Computed values

Crystal	Case	Functional	Remark	Result
wurtzite AlN	carbon-for-nitrogen substitution complexed with a gallium-for-aluminum substitution, charge 0, spin 1/2, about C1 symmetry, nucleus: Al with 3 N at 1.87 to 1.92 Å and 1 C at 1.95 Å, 1.95 Å from the atom with the most spin	DFT-HSE06	-	²⁷Al quadrupolar coupling constant 4.04 MHz; quadrupole asymmetry parameter 0.12; integrated spin magnetization in the atom's Voronoi volume 0.026 electrons; integrated p spin density inside the atomic PAW sphere 0.011 electrons; Nd↑ − Nd↓ in the atom's PAW sphere 0.008 electrons
reaction IrCl(CO)3* → IrCl(CO)2* + CO* on Si-terminated IrSi(011) (axes b < a < c) precovered with 10.2 H per nm²	supercell area of 1.57 nm²	rev-vdW-DF2	the layer rearranges into a higher form than its reference, and a lower one may exist	Ir–C distance in the transition state, breaking bond 2.47 Å; imaginary frequency of the transition state (magnitude, rigid slab) 70 1/cm; Bader charge on the adsorbate in the transition state (net) -1.10 e; zero-point energy correction to the forward activation energy -0.01 eV
non-crystalline SiOₓ of composition x = 1.75 (Si40O70 cell)	reaction Si-Si + HBr → Si-Br + H-Si of one molecule with one Si-Si bond, scission of a representative 2.38 Å Si–Si bond, attacked end attached to 3 O and 1 Si, leaving end to 3 O and 1 Si at 107°, 108° and 118° relative to the scissile bond	r2SCAN on r2SCAN+rVV10 geometries	not checked against measurements; the glass is a bond-switching model	insertion energy of the intact molecule from the gas phase to a site beside the bond in the empty glass 0.44 eV
antiferrodistortive SrTiO3	osmium-for-titanium substitution, charge 0, spin 1, about C1 symmetry, nucleus: O with 1 Ti at 1.93 Å, 1 Os at 2.00 Å and 4 Sr at 2.72 to 2.81 Å, 2.0 Å from the atom with the most spin	r2SCAN on HSE06 geometries	some of the distortion may be the host's own; in a test radical the isotropic part was over 25% off the all-electron value	a_iso(¹⁷O) -2.76 MHz; axial component of the ¹⁷O hyperfine tensor, (A∥ − A_iso)/2 -3.19 MHz
O solute at the Σ5 (310)[001] STGB in bcc W	interstitial segregant, 1.26 atoms/nm² of boundary	r2SCAN + Landauer transport	this method missed its lab check on pure metals' clean boundaries; may not be converged	additional specific resistance due to the solute 0.21 fΩ m²; specific resistance (resistance × area) 1.35 fΩ m²; average electron reflection coefficient 54.0 %; ballistic Landauer conductance per unit area 0.4010 ×10¹⁵ S/m²
aqueous conversion of [NbO(C10H13N2O8)(H2O)] (distorted pentagonal bipyramidal, singlet, ligand bound by 2 amine N and 3 carboxyl O, protonated at carboxyl O) to [Nb(C10H12N2O8)(OH)(H2O)] (square antiprismatic, singlet, ligand bound by 2 amine N and 4 carboxyl O)	balanced by liquid water; ligand, in any protonation state: ethylenediaminetetraacetate	r2SCAN-D4/SMD//B3LYP-D4 with no outer waters	not checked against measurements	ΔG⦵ at 25 °C -7.2 kJ/mol
OH⁻ attack cleaving the Si–O bond of Si(CH3)2–O in the cyclic cluster Si(CH3)2O(SiH2O)3 modelling a low-k organosilicate, in aqueous solution	associative pathway, 3 additional explicit waters, etchant concentration 1 mol/L	r2SCAN-D4/SMD//B3LYP-D4	this method missed its lab check; the change with temperature is unreliable	lg(k/s⁻¹) per bond from Eyring theory at 80 °C and c(etchant) = 1 mol/L 1.5
bimolecular oxidative-addition reaction between CuI(g) and CH4(g) producing CuH(CH3)I(g)	-	transition-state theory with Eckart tunneling on CCSD(T)//ωB97X-D3(BJ)	the same calculation in ωB97M-V missed its lab check on rates; a large T1 diagnostic; needs a change of spin, so may be far slower; may be far slower at low pressure; a path in another spin may be far faster; its basis overbinds saddles with such heavy atoms, so the barrier is probably too low	common logarithm of the limiting high-pressure second-order rate constant in cm³/(molecule·s) at 100 °C via the triplet pathway -60.2; common logarithm of the limiting high-pressure second-order rate constant in cm³/(molecule·s) at 200 °C via the triplet pathway -49.7; common logarithm of the limiting high-pressure second-order rate constant in cm³/(molecule·s) at 300 °C via the triplet pathway -42.8; common logarithm of the limiting high-pressure second-order rate constant in cm³/(molecule·s) at 400 °C via the triplet pathway -37.9
an O vacancy with added 2 H near the interface of amorphous HfO2 on amorphous SiO2	5.5 Å into the amorphous HfO2 from interface 1	DFT-HSE06	one site in one model; a lower structure may be missing; the passivant doesn't stay bonded at the defect; not checked against measurements	binding energy of 2 H relative to free atoms (positive = bound), with the Fermi level at the valence band maximum of amorphous HfO2 11.49 eV; total binding energy with respect to 2 isolated H atoms (positive = stable), Fermi level at the middle of the a-HfO2 band gap 5.94 eV
orthorhombic Hf0.5Zr0.5O2(100)/amorphous SiO2 stack	O atom (bonded to 2 Zr at 2.12 to 2.29 Å and 2 Hf at 2.16 to 2.18 Å; 2.5 Å from the defect's centre; 5.2 Å into the orthorhombic Hf0.5Zr0.5O2 from the interface) at an O vacancy (charge 0; 4.5 Å into the orthorhombic Hf0.5Zr0.5O2 from the interface) in a stack	r2SCAN ΔSCF on HSE06 geometries	atoms' shifts narrowly missed their lab check; one small model of the interface; the alloy is an ordered stand-in	EB(O 1s, with defect) − EB(O 1s, same atom without defect) 0.01 eV
aqueous oxidation of the Si-H bond of Si(CH3)3-H (a cluster model of hydrogen-rich SiC or SiCO) by peracetic acid	3 additional explicit water molecules, 1 M etchant, single-step oxidation	LC-ωPBE-D3(BJ)/SMD//B3LYP-D4	this method missed its lab check; B3LYP-D4 and ωB97M-V disagree, so the saddle may be misplaced	ΔG‡(25 °C, largest rise from reactants or any earlier minimum) 146.7 kJ/mol; lg(k/s⁻¹) per bond from Eyring theory at 25 °C and c(etchant) = 1 mol/L -12.9
AlF2/Al-terminated Al3Ta(110) with an C precoverage of 8.6 nm⁻²	supercell area of 1.4 nm²	optB88-vdW//rev-vdW-DF2	the same calculation in rev-vdW-DF2 missed its lab check on clean surfaces; the surface itself rearranges; the layer rearranges into a lower form than its reference; the layer has a lower arrangement that the search missed; may include a further rebuilding of the surface	formation energy referenced to solid Al and gas-phase HF and H2 -4.81 eV
rutile SnO2	nitrogen-for-oxygen substitution complexed with a zinc-for-tin substitution, charge 0, spin 1/2, about C1 symmetry, nucleus: Sn with 5 O at 2.03 to 2.08 Å and 1 N at 2.17 Å, 2.17 Å from the atom with the most spin	DFT-HSE06	the isotropic part lacks core polarization	A(¹¹⁹Sn) principal value (smallest in magnitude) 250 MHz; ¹¹⁹Sn HFC tensor principal value (second largest in magnitude) 255 MHz; A(¹¹⁹Sn) principal value (largest in magnitude) 275 MHz
amorphous In-Ga-Zn-O (In:Ga:Zn = 1:1:2)	O atom (bonded to 2 In and 1 Zn; 3.20 Å from the defect) at an O vacancy with one H 2.4 Å away (charge -1; as H on metal; the missing O was bonded to 1 In, 1 Ga and 2 Zn; the metals nearest to the vacant site are Zn at 1.5 Å, Zn at 1.6 Å, In at 2.0 Å, Ga at 3.0 Å and Ga at 3.6 Å)	DFT-r2SCAN	not checked against measurements; a learned potential made the glass; it may ionize in a larger cell; metals trap two of the electrons, and in HSE06 such forms are almost never as stable as charge +1; includes a lasting rearrangement of the glass; without the cell's charged background, about 0.2 eV higher per unit of positive charge; with the core hole its sign may differ	O 1s binding energy shift without final-state effects, relative to the O average in the defect-free film -0.22 eV; initial-state O 1s core-level binding energy shift relative to the same atom in the defect-free structure 0.18 eV
bare hexagonal La2O3(0001)	ordered monolayer of the thiol C18H38S (R-SH → RS* + H*, R = octadecyl, H* on a surface anion), 2.99 molecules per nm², 2 per cell	rev-vdW-DF2	includes a rearrangement of the surface	number of gauche defects in the chains 0 per cell; avg. no. of bonds to substrate 2.5 per molecule; average S(molecule)–La(surface) bond distance 3.08 Å
hydroxylated m-HfO2(-111) slab with 2.3 singly coordinated and 2.3 bridge-bonded OH groups per nm² of surface	Sn atom (bonded to 4 Cl, and to O of the surface) of intact adsorbed SnCl4, surface concentration Γ = 0.76 nm⁻²	PBEsol ΔSCF on r2SCAN+rVV10 geometries	its lab check passed, but had no case like this; its calibration, in a metal, may not carry over; a bond of the surface opens	Sn 3d5/2 core-level binding energy (CLBE, from the surface's pre-adsorption vacuum level, aligned to one measured peak) 492.69 eV